Within MACE-MPA-0+D3(BJ) (machine-learned potential), ordered GaTe₀.₅Se₀.₂₅S₀.₂₅ [#156] is found to have a bulk modulus of 31 GPa.